First-principles data

[r2SCAN] amorphous In-Ga-Zn oxide (In:Ga:Zn = 3:1:1), O atom (bonded to 3 In and 1 Zn; 2.80 Å from the defect) at an O vacancy holding two H (charge +2; as one H on metal and a hydroxyl; the missing O was bonded to 3 In; nearest metals In at 1.8 Å, In at 2.5 Å, In at 2.7 Å, Zn at 3.3 Å and In at 3.5 Å) (remark: such values missed their lab check; a learned potential made the glass): nuclear quadrupole coupling constant C_Q of ¹⁷O = 2.47 MHz, EFG tensor asymmetry = 0.76
[rev-vdW-DF2] 6-layer MoSe2 with AbA BcB AbA BcB AbA BcB stacking, stacking sequence read from the bottom up, capital letters denote anions (remark: not checked against measurements): out-of-plane distance between the interfacial atomic planes of layers 1 and 2 from the bottom = 3.152 angstrom, out-of-plane distance between the interfacial atomic planes of layers 2 and 3 from the bottom = 3.154 angstrom, out-of-plane distance between the interfacial atomic planes of layers 3 and 4 from the bottom = 3.155 angstrom, out-of-plane distance between the interfacial atomic planes of layers 4 and 5 from the bottom = 3.154 angstrom, out-of-plane distance between the interfacial atomic planes of layers 5 and 6 from the bottom = 3.154 angstrom
[ωB97X-D3(BJ)] gaseous RuMe2⁺, quartet, cation of: dimethylruthenium: Ru partial atomic charge (Hirshfeld) = 0.82 e, Hirshfeld charge on each CH3 ligand = 0.09 e, Hirshfeld ρs(Ru) = 2.73, Hirshfeld fragment spin population per methyl ligand = 0.13
[r2SCAN] InGaZnO4 with an amorphous structure, O atom (bonded to 2 In and 1 Ga; 3.28 Å from the defect) at interstitial H (charge -1; as a hydroxyl; nearest metals Zn at 2.3 Å, Ga at 2.3 Å, In at 2.6 Å, Ga at 2.7 Å and Ga at 3.2 Å) (remark: not checked against measurements; a learned potential made the glass; it may ionize in a larger cell; metals trap two of the electrons, and in HSE06 such forms are almost never as stable as charge +1; includes a lasting rearrangement of the glass; without the cell's charged background, about 0.2 eV higher per unit of positive charge; with the core hole its sign may differ): initial-state contribution to the O 1s binding energy shift from the average over O atoms in the defect-free film = -0.32 eV, initial-state chemical shift of the O 1s XPS binding energy from the same atom's defect-free value = -0.58 eV
[optB88-vdW//rev-vdW-DF2] elementary step CHCC* + * → CHC* + C* on Ru(10-11) (remark: not checked against measurements): surface reaction energy ΔE, each adsorbate in its own cell = -0.73 eV
[harmonic transition-state theory on optB88-vdW//rev-vdW-DF2] surface reaction cyclo[CH(O)CHCH2CHCHCH](ads) → cyclo[CCH(O)CHCHCHCH2](ads) + H(ads) on Rh(211) (remark: the same calculation in rev-vdW-DF2 missed its lab check on barriers): log10 of the rate constant of the forward reaction in s⁻¹ at 200 °C = 7.7, log10 of the rate constant of the forward reaction in s⁻¹ at 300 °C = 8.6, log10 of the rate constant of the forward reaction in s⁻¹ at 400 °C = 9.3, log10(k_rev/s⁻¹) at 300 °C, per site at unit coverages = 6.1
[ωB97M-V//ωB97X-D3(BJ)] gaseous GeCl(OH2), name: aquachlorogermanium (remark: not checked against measurements): adiabatic ionisation potential (AIP) = 6.36 eV
[scalar-relativistic Hartree-Fock] isolated Ne⁰–I⁰ atom pair, lowest electronic state found, relative to the separated-atom limit (remark: not checked against measurements): E_int at R = 0.2 Å = 9521.4 eV, E_int at R = 0.25 Å = 5869.9 eV, E_int at R = 0.3 Å = 3894.5 eV, E_int at R = 0.35 Å = 2722.4 eV, E_int at R = 0.4 Å = 1943.9 eV, E_int at R = 0.45 Å = 1405.5 eV
[r²SCAN+rVV10] GaN(000-1) with adsorbed H, neutral Si atom on Ga's site, H-covered to 0.75 monolayer, 1.05 nm² periodic surface cell (remark: this method missed its lab check; the polar slab has an unscreened field): energy change on moving the atom from the sixth to the fourth layer = -0.01 eV
[ωB97X-D3(BJ)] insertion channel of the gas-phase SiH2 + AlH(CH3)2 reaction leading to Al(SiH3)(CH3)2: partial charge on the product's aluminum atom (Hirshfeld scheme) = 0.51 e, partial charge on the product's silicon atom (Hirshfeld scheme) = 0.09 e
[r²SCAN+SOC + Boltzmann transport with a constant mean free path] Ca2Ir2Si (C2/c), r²SCAN geometry, b < c < a setting (remark: not checked against measurements): orbital contribution to the transverse MR ratio (3-axis avg., B·λ = 100 T·nm) = 1.3 %, orbital contribution to the transverse MR ratio (3-axis avg., B·λ = 1000 T·nm) = 45 %, ordinary (orbital) longitudinal magnetoresistance averaged over three axes at a field–mean-free-path product of 100 T nm = 0.78 %, ordinary (orbital) longitudinal magnetoresistance averaged over three axes at a field–mean-free-path product of 1000 T nm = 25 %
[r2SCAN] TiAl3 (I4/mmm), brittle cleavage parallel to the (110) crystallographic plane, D022 structure, cut between atomic planes 1.35 Å apart, with Al outermost on one side and Ti and Al on the other (remark: r2SCAN probably overstates the clean faces' magnetism): maximum atomic moment m_max at a rigid cleavage opening of 1.9 Å = 0.66 μ_B, maximum atomic moment m_max at a rigid cleavage opening of 2.6 Å = 0.77 μ_B, maximum atomic moment m_max at a rigid cleavage opening of 3.6 Å = 0.82 μ_B, largest site magnetic moment with the two halves moved rigidly far apart = 0.84 μ_B
[RPBE//r²SCAN+rVV10] bare W(110) slab, inhibitor layer of butanoic acid (bound by nPrCOOH → C4H7O* + O* + ½ H2), 1.48 nm² of surface per supercell (remark: r2SCAN+rVV10 missed its lab check on layers' densities and losses; the first product reacted further): incremental reaction energy per molecule from 0 to 0.7 molecules per nm² = -2.34 eV, incremental reaction energy per molecule from 0.7 to 1.3 molecules per nm² = -2.44 eV, incremental reaction energy per molecule from 1.3 to 2 molecules per nm² = -2.21 eV, incremental reaction energy per molecule from 2 to 2.7 molecules per nm² = -2.11 eV, incremental reaction energy per molecule from 2.7 to 3.4 molecules per nm² = -0.69 eV, incremental reaction energy per molecule from 3.4 to 4 molecules per nm² = -0.81 eV
[B2GP-PLYP-D3(BJ)//ωB97X-D3(BJ)] gaseous Mn(CO)5⁺, singlet, cation of: pentacarbonylmanganese: ΔE(singlet → triplet) excluding zero-point energy = 0.79 eV
[RPBE//rev-vdW-DF2] the reaction SiHOCH(CH2N(CH3)2)(CH3)* → SiOCH(CH2N(CH3)2)(CH3)* + H* on Cu(111) (remark: not checked against measurements): surface reaction energy ΔE, each adsorbate in its own cell = 0.09 eV
[r²SCAN-D4/SMD//B3LYP-D4 with no outer waters] aqueous half-reaction [MoOCl2(OH)2(H2O)]⁻ + H⁺ + e⁻ ⇌ [MoCl2(OH)3(H2O)]⁻ (remark: the same calculation in ωB97M-V/SMD missed its lab check; the method's mean absolute error on like measurements is 0.26 V): standard electrode potential relative to the standard hydrogen electrode (SHE) = -0.39 V